Simulation summary

rhombohedral GaAlO3 (#160)
functional: PBEsol
a-axis lattice constant: 3.087 Å
lattice parameter c: 35.27 Å
D_calc: 4.953 g cm⁻³
average nearest-neighbor distance: 1.902 Å